DFT results

compound; symmetry; method; remark; E_form [eV atom⁻¹]
Ga2InLa6; P-62m; HSE06; -; -0.48
MnGe2; C2/m; r²SCAN; doubtful; 0.16
Li2BaSiSTeSe2; Cm; GGA-PBEsol; -; -1.18
In3B3N4P2; P3m1; rev-vdW-DF2; -; 0.08